DFT results

Within HSE06 hybrid DFT, RbLiS (P4/nmm, No. 129) is found to have a calculated band gap of 3.95 eV.